Computed values

1. Ni2Si in Pmmn: r2SCAN abs. cross section per particle volume (small sphere in water, 400–700 nm) 19 μm²/μm³, abs. cross section per particle volume (small sphere in water, 700–1350 nm) 5.1 μm²/μm³
2. GaIrMnV in I-4m2: r2SCAN abs. cross section per particle volume (small sphere in water, 400–700 nm) 11 μm²/μm³, abs. cross section per particle volume (small sphere in water, 700–1350 nm) 4.3 μm²/μm³